Relaxed structures from a DFT study of Ta at the coincidence interface of Rh(111) with two sheets of graphene

They can include metastable forms and reference structures, such as a clean host or a free molecule. Learned potentials proposed many of the starting structures, and made any amorphous part.

A periodic cell (C64Rh90Ta), relaxed in r2SCAN+rVV10 with the first 45 atoms held:
155
Lattice="9.3746 2.3196 0 -6.6962 6.9589 0 0 0 22.1977" pbc="T T T"
C -3.356 3.497 15.655
C 5.347 3.485 15.655
C 4 3.873 15.656
C 6.356 4.457 15.656
C 3.663 5.233 15.655
C 4.673 6.205 15.656
C 5.68 2.144 15.91
C 3.005 2.914 15.913
C 7.684 4.075 15.913
C -2.361 4.456 15.91
C 2.336 5.615 15.91
C 4.34 7.546 15.913
C 4.676 1.186 16.094
C 3.344 1.572 16.113
C 7.012 1.767 16.105
C -0.698 2.72 16.113
C 8.012 2.727 16.094
C 1.674 3.304 16.094
C -1.03 4.066 16.094
C 1.343 4.65 16.105
C -2.7 5.798 16.105
C -4.032 6.185 16.094
C 2.008 6.963 16.094
C 3.008 7.923 16.113
C 2.346 0.584 16.37
C 0.992 0.979 16.419
C 0.657 2.349 16.37
C 9.347 2.323 16.37
C -0.012 5.023 16.354
C -0.347 6.391 16.391
C -1.7 6.785 16.354
C 0.67 7.366 16.354
Rh 0.968 2.531 18.628
Rh 9.034 2.502 18.628
Rh -0.329 4.842 18.623
Rh -4.348 7.182 18.628
Rh -1.699 7.15 18.623
Rh 0.985 7.182 18.623
Rh -1.703 2.513 18.7
Rh 3.668 2.546 18.7
Rh 6.334 2.536 18.697
Rh -3.027 4.827 18.697
Rh 5.01 4.845 18.724
Rh 2.348 4.853 18.697
Rh 3.69 7.157 18.7
Rh 0.994 0.978 0.812
Rh 3.678 0.977 0.803
Rh -3.029 3.3 0.803
Rh -0.349 3.305 0.803
Rh 2.332 3.299 0.809
Rh 5.01 3.299 0.806
Rh 7.685 3.301 0.811
Rh -4.364 5.614 0.806
Rh -1.687 5.618 0.803
Rh 0.991 5.615 0.797
Rh 3.671 5.614 0.806
Rh -0.349 7.937 0.797
Rh 2.326 7.93 0.808
Rh -1.685 2.507 2.986
Rh 0.988 2.527 3.007
Rh 3.665 2.522 3.005
Rh 6.348 2.518 3.001
Rh 9.029 2.524 3.01
Rh -3.023 4.848 3.002
Rh -0.351 4.845 3.001
Rh 2.325 4.845 3.001
Rh 5.011 4.844 2.999
Rh -4.381 7.173 2.987
Rh -1.689 7.164 3.001
Rh 1.005 7.171 2.982
Rh 3.676 7.165 3.006
Rh 5.008 1.746 5.199
Rh -0.345 1.751 5.205
Rh 2.329 1.754 5.208
Rh -1.687 4.075 5.195
Rh 0.985 4.078 5.198
Rh 3.67 4.073 5.208
Rh 6.347 4.07 5.207
Rh -5.708 6.386 5.204
Rh -3.024 6.389 5.195
Rh -0.35 6.391 5.195
Rh 2.332 6.392 5.207
Rh 5.016 6.393 5.199
Rh 0.988 8.715 5.203
Rh 1.006 0.955 7.364
Rh 3.678 0.972 7.37
Rh -3.026 3.308 7.375
Rh -0.357 3.305 7.368
Rh 2.315 3.32 7.366
Rh 4.997 3.273 7.372
Rh 7.698 3.324 7.37
Rh -4.357 5.621 7.371
Rh 0.981 5.613 7.374
Rh 3.7 5.62 7.371
Rh -0.351 7.928 7.372
Rh 2.303 7.935 7.367
Ta -1.69 5.617 7.457
Rh -1.682 2.537 9.535
Rh 0.995 2.509 9.508
Rh 3.656 2.532 9.523
Rh 6.362 2.536 9.513
Rh 9.03 2.519 9.505
Rh 2.338 4.839 9.519
Rh 5.004 4.827 9.539
Rh -4.359 7.161 9.53
Rh 0.981 7.155 9.526
Rh 3.649 7.16 9.515
Rh -3.037 4.848 9.563
Rh -0.349 4.842 9.561
Rh -1.686 7.173 9.558
C 5.367 3.455 12.534
C 5.031 4.812 12.462
C 3.688 5.201 12.531
C 6.039 5.781 12.536
C 4.362 2.489 12.606
C 3.021 2.878 12.615
C -1.997 3.074 12.615
C 6.705 3.069 12.619
C 7.711 4.038 12.631
C 2.684 4.234 12.605
C -3.671 4.814 12.612
C 3.354 6.554 12.611
C 4.361 7.52 12.622
C -0.326 1.333 12.71
C 2.019 1.913 12.699
C 0.679 2.3 12.715
C -0.995 4.039 12.745
C 1.349 4.621 12.74
C -2.668 5.777 12.747
C -5.348 6.551 12.704
C 2.018 6.939 12.746
C -4.343 7.518 12.713
C -1.999 8.098 12.741
C 2.686 9.258 12.723
C 0.345 3.653 12.753
C -1.33 5.391 12.811
C 1.014 5.973 12.808
C -3.003 7.13 12.754
C -0.662 7.712 12.811
C 1.682 8.292 12.763
C 0.342 8.678 12.752
C -0.326 6.358 12.867
Rh -0.337 1.747 20.845
Rh 2.323 1.746 20.842
Rh 5.01 1.738 20.833
Rh -1.676 4.08 20.834
Rh 0.986 4.059 20.823
Rh 3.661 4.064 20.843
Rh 6.361 4.066 20.842
Rh -5.71 6.4 20.846
Rh -3.035 6.401 20.825
Rh -0.348 6.392 20.824
Rh 2.319 6.398 20.832
Rh 5.008 6.403 20.842
Rh 1.006 8.716 20.826

A periodic cell (C64Rh90Ta), relaxed in r2SCAN+rVV10 with the first 45 atoms held:
155
Lattice="9.3746 2.3196 0 -6.6962 6.9589 0 0 0 22.1977" pbc="T T T"
C -3.356 3.497 15.655
C 5.347 3.485 15.655
C 4 3.873 15.656
C 6.356 4.457 15.656
C 3.663 5.233 15.655
C 4.673 6.205 15.656
C 5.68 2.144 15.91
C 3.005 2.914 15.913
C 7.684 4.075 15.913
C -2.361 4.456 15.91
C 2.336 5.615 15.91
C 4.34 7.546 15.913
C 4.676 1.186 16.094
C 3.344 1.572 16.113
C 7.012 1.767 16.105
C -0.698 2.72 16.113
C 8.012 2.727 16.094
C 1.674 3.304 16.094
C -1.03 4.066 16.094
C 1.343 4.65 16.105
C -2.7 5.798 16.105
C -4.032 6.185 16.094
C 2.008 6.963 16.094
C 3.008 7.923 16.113
C 2.346 0.584 16.37
C 0.992 0.979 16.419
C 0.657 2.349 16.37
C 9.347 2.323 16.37
C -0.012 5.023 16.354
C -0.347 6.391 16.391
C -1.7 6.785 16.354
C 0.67 7.366 16.354
Rh 0.968 2.531 18.628
Rh 9.034 2.502 18.628
Rh -0.329 4.842 18.623
Rh -4.348 7.182 18.628
Rh -1.699 7.15 18.623
Rh 0.985 7.182 18.623
Rh -1.703 2.513 18.7
Rh 3.668 2.546 18.7
Rh 6.334 2.536 18.697
Rh -3.027 4.827 18.697
Rh 5.01 4.845 18.724
Rh 2.348 4.853 18.697
Rh 3.69 7.157 18.7
Rh 0.992 0.979 0.806
Rh 3.676 0.98 0.801
Rh -3.028 3.299 0.805
Rh -0.351 3.303 0.802
Rh 2.333 3.298 0.805
Rh 5.012 3.3 0.805
Rh 7.688 3.299 0.806
Rh -4.365 5.617 0.806
Rh -1.689 5.621 0.803
Rh 0.991 5.614 0.803
Rh 3.671 5.615 0.805
Rh -0.343 7.938 0.803
Rh 2.33 7.932 0.802
Rh -1.686 2.521 3.001
Rh 0.991 2.523 3.001
Rh 3.666 2.527 3.001
Rh 6.352 2.526 2.997
Rh 9.031 2.527 3.001
Rh -3.028 4.848 2.998
Rh -0.347 4.843 2.991
Rh 2.33 4.842 2.998
Rh 5.01 4.845 3.002
Rh -4.368 7.167 3.001
Rh -1.689 7.166 2.991
Rh 0.994 7.167 2.991
Rh 3.673 7.168 3.001
Rh 5.008 1.735 5.166
Rh -0.351 1.757 5.2
Rh 2.335 1.754 5.2
Rh -1.672 4.081 5.167
Rh 1.001 4.075 5.196
Rh 3.674 4.073 5.203
Rh 6.347 4.076 5.202
Rh -5.706 6.388 5.201
Rh -3.03 6.383 5.196
Rh -0.348 6.393 5.191
Rh 2.315 6.402 5.166
Rh 5.007 6.389 5.202
Rh 0.985 8.719 5.196
Rh 0.992 0.98 7.364
Rh 3.677 0.977 7.354
Rh -3.038 3.294 7.405
Rh -0.349 3.307 7.354
Rh 2.335 3.299 7.37
Rh 5.01 3.312 7.403
Rh 7.686 3.303 7.37
Rh -4.367 5.615 7.371
Rh -1.688 5.62 7.357
Rh 0.99 5.619 7.355
Rh 3.68 5.612 7.404
Rh -0.348 7.939 7.355
Rh 2.325 7.933 7.355
Rh -1.679 2.504 9.539
Rh 1.009 2.52 9.522
Rh 3.65 2.531 9.54
Rh 6.366 2.516 9.53
Rh 9.022 2.542 9.521
Rh -0.385 4.843 9.511
Rh 2.312 4.834 9.531
Ta 5.011 4.845 9.532
Rh -3.027 4.864 9.533
Rh 1.008 7.132 9.51
Rh -4.379 7.15 9.522
Rh -1.67 7.196 9.511
Rh 3.683 7.176 9.541
C -3.311 3.51 12.548
C 5.055 4.859 12.473
C 3.71 5.248 12.543
C 4.384 2.535 12.633
C 3.044 2.925 12.642
C -1.972 3.121 12.634
C 6.729 3.115 12.639
C 5.39 3.5 12.551
C 2.707 4.281 12.625
C -3.647 4.862 12.629
C -4.99 5.248 12.644
C 3.377 6.602 12.627
C 0.031 0.027 12.742
C 2.377 0.606 12.738
C -0.303 1.38 12.73
C -1.64 1.766 12.652
C 2.042 1.96 12.724
C 0.702 2.347 12.737
C -5.325 6.598 12.726
C 4.72 1.186 12.762
C 7.062 1.766 12.767
C 0.368 3.701 12.77
C -0.971 4.087 12.758
C 1.372 4.668 12.754
C -1.306 5.438 12.816
C -2.644 5.825 12.76
C 1.038 6.02 12.813
C 2.041 6.986 12.758
C -2.98 7.178 12.774
C -0.638 7.759 12.821
C 1.705 8.339 12.777
C -0.302 6.406 12.867
Rh 2.325 1.746 20.841
Rh 5.013 1.739 20.832
Rh -0.339 1.75 20.841
Rh -1.676 4.082 20.832
Rh 0.986 4.061 20.824
Rh 3.661 4.064 20.843
Rh 6.361 4.067 20.843
Rh -5.707 6.401 20.842
Rh -3.033 6.402 20.824
Rh -0.348 6.392 20.827
Rh 2.317 6.396 20.832
Rh 5.008 6.404 20.843
Rh 1.004 8.712 20.825

A periodic cell (C64Rh90Ta), relaxed in r2SCAN+rVV10 with the first 45 atoms held:
155
Lattice="9.3746 2.3196 0 -6.6962 6.9589 0 0 0 22.1977" pbc="T T T"
C -3.356 3.497 15.655
C 5.347 3.485 15.655
C 4 3.873 15.656
C 6.356 4.457 15.656
C 3.663 5.233 15.655
C 4.673 6.205 15.656
C 5.68 2.144 15.91
C 3.005 2.914 15.913
C 7.684 4.075 15.913
C -2.361 4.456 15.91
C 2.336 5.615 15.91
C 4.34 7.546 15.913
C 4.676 1.186 16.094
C 3.344 1.572 16.113
C 7.012 1.767 16.105
C -0.698 2.72 16.113
C 8.012 2.727 16.094
C 1.674 3.304 16.094
C -1.03 4.066 16.094
C 1.343 4.65 16.105
C -2.7 5.798 16.105
C -4.032 6.185 16.094
C 2.008 6.963 16.094
C 3.008 7.923 16.113
C 2.346 0.584 16.37
C 0.992 0.979 16.419
C 0.657 2.349 16.37
C 9.347 2.323 16.37
C -0.012 5.023 16.354
C -0.347 6.391 16.391
C -1.7 6.785 16.354
C 0.67 7.366 16.354
Rh 0.968 2.531 18.628
Rh 9.034 2.502 18.628
Rh -0.329 4.842 18.623
Rh -4.348 7.182 18.628
Rh -1.699 7.15 18.623
Rh 0.985 7.182 18.623
Rh -1.703 2.513 18.7
Rh 3.668 2.546 18.7
Rh 6.334 2.536 18.697
Rh -3.027 4.827 18.697
Rh 5.01 4.845 18.724
Rh 2.348 4.853 18.697
Rh 3.69 7.157 18.7
Rh 0.993 0.978 0.81
Rh 3.676 0.976 0.8
Rh -3.029 3.297 0.802
Rh -0.351 3.304 0.804
Rh 2.331 3.299 0.804
Rh 5.01 3.299 0.801
Rh 7.684 3.3 0.803
Rh -4.367 5.612 0.809
Rh -1.689 5.617 0.798
Rh 0.989 5.617 0.798
Rh 3.667 5.614 0.8
Rh -0.35 7.937 0.797
Rh 2.324 7.934 0.807
Rh -1.69 2.523 2.999
Rh 0.988 2.526 3.001
Rh 3.666 2.526 2.997
Rh 6.347 2.523 2.994
Rh 9.025 2.523 2.996
Rh -3.025 4.846 2.996
Rh -0.352 4.843 3.001
Rh 2.324 4.842 2.995
Rh 5.007 4.843 2.992
Rh -4.37 7.169 2.995
Rh -1.688 7.167 2.994
Rh 0.987 7.162 2.995
Rh 3.671 7.166 2.994
Rh -0.354 1.733 5.165
Rh 5.003 1.75 5.197
Rh 2.322 1.762 5.195
Rh -1.688 4.07 5.2
Rh 0.987 4.076 5.197
Rh 3.665 4.077 5.197
Rh 6.347 4.071 5.198
Rh -5.708 6.39 5.19
Rh -3.045 6.401 5.162
Rh -0.354 6.389 5.198
Rh 2.344 6.399 5.164
Rh 5.016 6.39 5.195
Rh 0.982 8.701 5.194
Rh 0.988 0.976 7.348
Rh 3.659 0.973 7.351
Rh -3.029 3.298 7.374
Rh -0.35 3.306 7.392
Rh 2.326 3.298 7.369
Rh 5.004 3.299 7.37
Rh 7.69 3.296 7.354
Rh -4.374 5.617 7.352
Rh -1.685 5.611 7.394
Rh 0.98 5.611 7.394
Rh 3.666 5.624 7.356
Rh -0.353 7.935 7.369
Rh 2.328 7.938 7.351
Rh -1.708 2.533 9.538
Rh 0.988 2.513 9.526
Rh 3.653 2.539 9.527
Rh 6.342 2.501 9.52
Rh 9.041 2.546 9.509
Rh -3.04 4.848 9.534
Ta -0.359 4.846 9.498
Rh 2.321 4.814 9.533
Rh 5.027 4.842 9.54
Rh -4.353 7.14 9.51
Rh -1.675 7.181 9.527
Rh 0.986 7.166 9.524
Rh 3.629 7.158 9.515
C 5.144 4.791 12.494
C 4.475 2.468 12.636
C 3.135 2.857 12.636
C -1.885 3.052 12.637
C -3.223 3.44 12.556
C 5.48 3.434 12.571
C 2.799 4.214 12.631
C -3.558 4.794 12.616
C -4.9 5.18 12.634
C 3.802 5.18 12.555
C 3.468 6.534 12.63
C -0.213 1.312 12.739
C -1.552 1.698 12.668
C 2.132 1.892 12.715
C 0.793 2.279 12.737
C 6.818 3.049 12.661
C -2.556 5.757 12.746
C -5.235 6.531 12.715
C -6.575 6.918 12.748
C -4.229 7.497 12.723
C 0.46 3.633 12.773
C -0.881 4.018 12.755
C 1.465 4.6 12.764
C -1.216 5.372 12.811
C 1.13 5.953 12.833
C 2.133 6.919 12.772
C -2.89 7.11 12.76
C -0.548 7.692 12.838
C -1.886 8.077 12.761
C 1.796 8.271 12.792
C 0.456 8.658 12.789
C -0.211 6.339 12.883
Rh -0.339 1.749 20.841
Rh 2.322 1.745 20.842
Rh 5.01 1.739 20.831
Rh -1.677 4.08 20.833
Rh 0.985 4.06 20.823
Rh 3.66 4.064 20.84
Rh 6.36 4.066 20.84
Rh -5.708 6.401 20.846
Rh -3.036 6.401 20.822
Rh -0.349 6.392 20.824
Rh 2.316 6.398 20.831
Rh 5.006 6.405 20.841
Rh 1.005 8.712 20.824

A slab (C64Rh90Ta), relaxed in r2SCAN+rVV10 with the first 45 atoms held:
155
Lattice="9.3746 2.3196 0 -6.6962 6.9589 0 0 0 32.23" pbc="T T F"
C -3.356 3.497 9.67
C 5.347 3.485 9.67
C 4 3.873 9.671
C 6.356 4.457 9.671
C 3.663 5.233 9.67
C 4.673 6.205 9.671
C 5.68 2.144 9.925
C 3.005 2.914 9.928
C 7.684 4.075 9.928
C -2.361 4.456 9.925
C 2.336 5.615 9.925
C 4.34 7.546 9.928
C 4.676 1.186 10.109
C 3.344 1.572 10.128
C 7.012 1.767 10.12
C -0.698 2.72 10.128
C 8.012 2.727 10.109
C 1.674 3.304 10.109
C -1.03 4.066 10.109
C 1.343 4.65 10.12
C -2.7 5.798 10.12
C -4.032 6.185 10.109
C 2.008 6.963 10.109
C 3.008 7.923 10.128
C 2.346 0.584 10.385
C 0.992 0.979 10.434
C 0.657 2.349 10.385
C 9.347 2.323 10.385
C -0.012 5.023 10.369
C -0.347 6.391 10.406
C -1.7 6.785 10.369
C 0.67 7.366 10.369
Rh 0.968 2.531 12.643
Rh 9.034 2.502 12.643
Rh -0.329 4.842 12.638
Rh -4.348 7.182 12.643
Rh -1.699 7.15 12.638
Rh 0.985 7.182 12.638
Rh -1.703 2.513 12.715
Rh 3.668 2.546 12.715
Rh 6.334 2.536 12.712
Rh -3.027 4.827 12.712
Rh 5.01 4.845 12.739
Rh 2.348 4.853 12.712
Rh 3.69 7.157 12.715
C 5.173 3.211 6.534
C -3.866 4.566 6.547
C 4.838 4.565 6.49
C 3.499 4.952 6.528
C 5.843 5.532 6.501
C -0.519 1.086 6.643
C 4.169 2.246 6.6
C 2.83 2.632 6.622
C -2.192 2.825 6.551
C 6.513 2.825 6.571
C -1.189 3.791 6.623
C 7.517 3.791 6.576
C 2.495 3.986 6.595
C -1.524 5.144 6.648
C -2.863 5.531 6.622
C -5.54 6.304 6.639
C 3.164 6.305 6.561
C 1.826 6.691 6.632
C 4.169 7.272 6.569
C 1.49 8.044 6.646
C 0.151 8.432 6.639
C 2.495 9.011 6.648
C 1.826 1.666 6.673
C 0.486 2.052 6.668
C 0.151 3.405 6.66
C 1.156 4.372 6.651
C 0.821 5.725 6.664
C -0.519 6.111 6.686
C -3.197 6.884 6.661
C -4.536 7.271 6.666
C -0.853 7.465 6.669
C -2.193 7.852 6.656
Rh 5.012 1.738 14.849
Rh -1.674 4.08 14.85
Rh 0.987 4.06 14.84
Rh -3.033 6.402 14.84
Rh -0.346 6.392 14.841
Rh 2.32 6.398 14.848
Rh 1.007 8.716 14.843
Rh -0.335 1.747 14.862
Rh 2.324 1.747 14.859
Rh 3.661 4.064 14.86
Rh 6.362 4.066 14.858
Rh -5.709 6.4 14.862
Rh 5.009 6.404 14.858
Rh 0.995 0.979 17.027
Rh 3.678 0.979 17.018
Rh -3.028 3.301 17.018
Rh -0.348 3.307 17.018
Rh 2.333 3.301 17.024
Rh 5.011 3.3 17.021
Rh 7.686 3.302 17.026
Rh -4.363 5.616 17.021
Rh -1.686 5.619 17.018
Rh 0.992 5.617 17.012
Rh 3.672 5.616 17.021
Rh -0.348 7.938 17.012
Rh 2.326 7.932 17.023
Rh -1.683 2.509 19.202
Rh 0.991 2.529 19.225
Rh 3.668 2.524 19.221
Rh 6.35 2.52 19.218
Rh 9.031 2.527 19.227
Rh -3.02 4.85 19.217
Rh -0.348 4.848 19.216
Rh 2.327 4.848 19.216
Rh 5.013 4.846 19.214
Rh -4.378 7.174 19.204
Rh -1.687 7.165 19.216
Rh 1.008 7.173 19.197
Rh 3.678 7.168 19.222
Rh 5.011 1.747 21.414
Rh -0.341 1.753 21.424
Rh 2.333 1.755 21.426
Rh -1.683 4.076 21.412
Rh 0.989 4.08 21.415
Rh 3.674 4.074 21.422
Rh 6.352 4.072 21.421
Rh -5.703 6.388 21.423
Rh -3.019 6.39 21.412
Rh -0.346 6.392 21.411
Rh 2.335 6.394 21.422
Rh 5.02 6.394 21.414
Rh 0.992 8.717 21.419
Rh 1.01 0.957 23.59
Rh 3.682 0.973 23.594
Rh -3.021 3.311 23.593
Rh -0.353 3.308 23.592
Rh 2.316 3.324 23.587
Rh 5 3.273 23.585
Rh 7.703 3.325 23.59
Rh -4.351 5.623 23.592
Rh 0.984 5.618 23.595
Rh 3.702 5.623 23.585
Rh -0.346 7.928 23.593
Rh 2.305 7.938 23.589
Ta -1.684 5.62 23.677
Rh 1.005 2.516 25.728
Rh 3.661 2.541 25.734
Rh 6.355 2.544 25.728
Rh 9.029 2.529 25.727
Rh 5.006 4.832 25.734
Rh 2.349 4.852 25.735
Rh 3.657 7.164 25.728
Rh -1.683 2.538 25.75
Rh -3.027 4.847 25.784
Rh -0.344 4.846 25.784
Rh -4.356 7.159 25.751
Rh -1.685 7.17 25.785
Rh 0.984 7.165 25.752

A slab (C64Rh91Ta), relaxed in r2SCAN+rVV10 with the first 45 atoms held:
156
Lattice="9.3746 2.3196 0 -6.6962 6.9589 0 0 0 32.23" pbc="T T F"
C -3.356 3.497 9.67
C 5.347 3.485 9.67
C 4 3.873 9.671
C 6.356 4.457 9.671
C 3.663 5.233 9.67
C 4.673 6.205 9.671
C 5.68 2.144 9.925
C 3.005 2.914 9.928
C 7.684 4.075 9.928
C -2.361 4.456 9.925
C 2.336 5.615 9.925
C 4.34 7.546 9.928
C 4.676 1.186 10.109
C 3.344 1.572 10.128
C 7.012 1.767 10.12
C -0.698 2.72 10.128
C 8.012 2.727 10.109
C 1.674 3.304 10.109
C -1.03 4.066 10.109
C 1.343 4.65 10.12
C -2.7 5.798 10.12
C -4.032 6.185 10.109
C 2.008 6.963 10.109
C 3.008 7.923 10.128
C 2.346 0.584 10.385
C 0.992 0.979 10.434
C 0.657 2.349 10.385
C 9.347 2.323 10.385
C -0.012 5.023 10.369
C -0.347 6.391 10.406
C -1.7 6.785 10.369
C 0.67 7.366 10.369
Rh 0.968 2.531 12.643
Rh 9.034 2.502 12.643
Rh -0.329 4.842 12.638
Rh -4.348 7.182 12.643
Rh -1.699 7.15 12.638
Rh 0.985 7.182 12.638
Rh -1.703 2.513 12.715
Rh 3.668 2.546 12.715
Rh 6.334 2.536 12.712
Rh -3.027 4.827 12.712
Rh 5.01 4.845 12.739
Rh 2.348 4.853 12.712
Rh 3.69 7.157 12.715
Ta 2.157 5.637 4.86
C 5.27 3.487 6.517
C 4.947 4.835 6.488
C 5.939 5.803 6.516
C 4.593 1.167 6.644
C 4.26 2.517 6.581
C 2.925 2.893 6.628
C -2.097 3.098 6.563
C 6.608 3.1 6.564
C 7.611 4.066 6.583
C -3.773 4.843 6.578
C 3.596 5.225 6.567
C -2.772 5.807 6.643
C 4.271 7.556 6.625
C 2.254 0.586 6.688
C -0.427 1.361 6.667
C 6.94 1.751 6.652
C 1.92 1.937 6.695
C 0.576 2.325 6.7
C 9.282 2.33 6.698
C 0.234 3.671 6.699
C -1.097 4.063 6.653
C 2.587 4.251 6.679
C -1.435 5.422 6.677
C 0.907 6.001 6.74
C -0.443 6.391 6.711
C -5.445 6.58 6.692
C 3.263 6.587 6.681
C -3.106 7.159 6.668
C -0.766 7.738 6.676
C 1.579 8.332 6.696
C 1.247 4.637 6.761
C 1.922 6.974 6.753
Rh 5.012 1.739 14.85
Rh -1.675 4.08 14.85
Rh 0.987 4.06 14.84
Rh -3.033 6.403 14.84
Rh -0.346 6.392 14.841
Rh 2.319 6.397 14.85
Rh 1.006 8.713 14.84
Rh -0.337 1.749 14.86
Rh 2.325 1.746 14.86
Rh 3.661 4.064 14.859
Rh 6.361 4.068 14.859
Rh -5.705 6.401 14.86
Rh 5.008 6.404 14.859
Rh 0.992 0.979 17.024
Rh 3.676 0.979 17.02
Rh -3.028 3.3 17.02
Rh -0.35 3.305 17.02
Rh 2.332 3.3 17.023
Rh 5.011 3.3 17.021
Rh 7.686 3.3 17.023
Rh -4.365 5.617 17.023
Rh -1.687 5.619 17.014
Rh 0.992 5.618 17.014
Rh 3.671 5.617 17.02
Rh -0.347 7.938 17.014
Rh 2.327 7.934 17.02
Rh -1.684 2.524 19.218
Rh 0.991 2.524 19.221
Rh 3.668 2.526 19.218
Rh 6.352 2.523 19.214
Rh 9.03 2.526 19.221
Rh -3.024 4.85 19.214
Rh -0.348 4.845 19.213
Rh 2.327 4.846 19.214
Rh 5.01 4.846 19.211
Rh -4.365 7.168 19.221
Rh -1.686 7.167 19.213
Rh 0.994 7.165 19.213
Rh 3.672 7.169 19.218
Rh -0.347 1.753 21.417
Rh 2.333 1.755 21.417
Rh 5.012 1.754 21.412
Rh -1.685 4.073 21.412
Rh 0.993 4.075 21.412
Rh 3.673 4.074 21.412
Rh 6.35 4.073 21.412
Rh -5.702 6.392 21.417
Rh -3.022 6.392 21.413
Rh -0.346 6.393 21.411
Rh 2.333 6.392 21.412
Rh 5.012 6.392 21.412
Rh 0.992 8.711 21.413
Rh 0.993 0.981 23.585
Rh 3.673 0.98 23.584
Rh -3.024 3.3 23.583
Rh -0.346 3.301 23.584
Rh 2.332 3.301 23.585
Rh 5.011 3.3 23.583
Rh 7.689 3.3 23.585
Rh -4.363 5.62 23.585
Rh -1.684 5.62 23.585
Rh 0.993 5.621 23.585
Rh 3.672 5.62 23.583
Rh -0.346 7.939 23.585
Rh 2.332 7.939 23.584
Rh -1.687 2.528 25.733
Rh 0.992 2.528 25.733
Rh 3.67 2.529 25.733
Rh 6.348 2.528 25.733
Rh 9.027 2.529 25.733
Rh -3.025 4.847 25.733
Rh -0.347 4.848 25.734
Rh 2.332 4.849 25.733
Rh 5.01 4.848 25.733
Rh -4.365 7.167 25.733
Rh -1.687 7.168 25.734
Rh 0.993 7.168 25.734
Rh 3.671 7.167 25.733

A slab (C64Rh91Ta), relaxed in r2SCAN+rVV10 with the first 45 atoms held:
156
Lattice="9.3746 2.3196 0 -6.6962 6.9589 0 0 0 32.23" pbc="T T F"
C -3.356 3.497 9.67
C 5.347 3.485 9.67
C 4 3.873 9.671
C 6.356 4.457 9.671
C 3.663 5.233 9.67
C 4.673 6.205 9.671
C 5.68 2.144 9.925
C 3.005 2.914 9.928
C 7.684 4.075 9.928
C -2.361 4.456 9.925
C 2.336 5.615 9.925
C 4.34 7.546 9.928
C 4.676 1.186 10.109
C 3.344 1.572 10.128
C 7.012 1.767 10.12
C -0.698 2.72 10.128
C 8.012 2.727 10.109
C 1.674 3.304 10.109
C -1.03 4.066 10.109
C 1.343 4.65 10.12
C -2.7 5.798 10.12
C -4.032 6.185 10.109
C 2.008 6.963 10.109
C 3.008 7.923 10.128
C 2.346 0.584 10.385
C 0.992 0.979 10.434
C 0.657 2.349 10.385
C 9.347 2.323 10.385
C -0.012 5.023 10.369
C -0.347 6.391 10.406
C -1.7 6.785 10.369
C 0.67 7.366 10.369
Rh 0.968 2.531 12.643
Rh 9.034 2.502 12.643
Rh -0.329 4.842 12.638
Rh -4.348 7.182 12.643
Rh -1.699 7.15 12.638
Rh 0.985 7.182 12.638
Rh -1.703 2.513 12.715
Rh 3.668 2.546 12.715
Rh 6.334 2.536 12.712
Rh -3.027 4.827 12.712
Rh 5.01 4.845 12.739
Rh 2.348 4.853 12.712
Rh 3.69 7.157 12.715
Ta 0.617 7.316 4.96
C 5.333 3.478 6.538
C 4.998 4.83 6.488
C 3.66 5.216 6.538
C 6.002 5.796 6.516
C 4.323 2.507 6.599
C 2.986 2.893 6.608
C -2.035 3.09 6.578
C 6.667 3.102 6.607
C 7.672 4.058 6.617
C 2.651 4.244 6.599
C -3.707 4.828 6.58
C 3.336 6.564 6.608
C 4.33 7.532 6.62
C 2.317 0.577 6.691
C 4.646 1.16 6.692
C -0.359 1.35 6.691
C 1.983 1.928 6.676
C 0.645 2.313 6.689
C 9.358 2.324 6.719
C 0.312 3.664 6.701
C -1.034 4.053 6.674
C 1.318 4.619 6.69
C -1.374 5.399 6.72
C -2.707 5.791 6.676
C -5.381 6.57 6.694
C -3.043 7.15 6.704
C 7.005 1.745 6.752
C 0.979 5.978 6.785
C -0.368 6.368 6.85
C 1.993 6.955 6.758
C -0.706 7.728 6.792
C 1.656 8.314 6.807
Rh 5.012 1.739 14.85
Rh -1.675 4.08 14.85
Rh 0.987 4.06 14.84
Rh -3.033 6.403 14.84
Rh -0.346 6.392 14.841
Rh 2.319 6.397 14.85
Rh 1.006 8.713 14.84
Rh -0.337 1.749 14.86
Rh 2.325 1.746 14.86
Rh 3.661 4.064 14.859
Rh 6.361 4.068 14.859
Rh -5.705 6.401 14.86
Rh 5.008 6.404 14.859
Rh 0.992 0.98 17.025
Rh 3.676 0.979 17.02
Rh -3.028 3.3 17.02
Rh -0.35 3.305 17.02
Rh 2.332 3.3 17.023
Rh 5.011 3.301 17.021
Rh 7.687 3.3 17.023
Rh -4.365 5.618 17.023
Rh -1.687 5.619 17.014
Rh 0.992 5.618 17.014
Rh 3.671 5.617 17.02
Rh -0.347 7.939 17.014
Rh 2.327 7.934 17.02
Rh -1.684 2.524 19.218
Rh 0.991 2.525 19.221
Rh 3.668 2.526 19.218
Rh 6.352 2.523 19.214
Rh 9.031 2.527 19.221
Rh -0.348 4.845 19.213
Rh 2.328 4.846 19.214
Rh 5.01 4.846 19.211
Rh -3.023 4.85 19.214
Rh -4.365 7.168 19.221
Rh -1.686 7.167 19.213
Rh 0.994 7.165 19.213
Rh 3.672 7.169 19.218
Rh -0.347 1.754 21.417
Rh 2.334 1.755 21.417
Rh 5.012 1.754 21.412
Rh -1.685 4.073 21.412
Rh 0.994 4.075 21.413
Rh 3.673 4.074 21.412
Rh 6.35 4.073 21.412
Rh -5.702 6.392 21.417
Rh -3.022 6.392 21.413
Rh -0.346 6.393 21.411
Rh 2.333 6.393 21.412
Rh 5.012 6.392 21.412
Rh 0.993 8.712 21.413
Rh 0.994 0.981 23.585
Rh 3.673 0.981 23.584
Rh -3.024 3.3 23.583
Rh -0.346 3.302 23.585
Rh 2.333 3.301 23.585
Rh 5.011 3.3 23.583
Rh 7.689 3.3 23.585
Rh -4.363 5.62 23.585
Rh -1.684 5.62 23.585
Rh 0.993 5.621 23.586
Rh 3.672 5.621 23.583
Rh -0.346 7.939 23.585
Rh 2.332 7.939 23.584
Rh -1.687 2.528 25.734
Rh 0.993 2.529 25.733
Rh 3.671 2.529 25.733
Rh 6.348 2.529 25.733
Rh 9.028 2.529 25.733
Rh -3.025 4.847 25.733
Rh -0.347 4.848 25.734
Rh 2.332 4.849 25.733
Rh 5.01 4.848 25.733
Rh -4.365 7.168 25.733
Rh -1.687 7.168 25.734
Rh 0.993 7.168 25.734
Rh 3.672 7.168 25.733
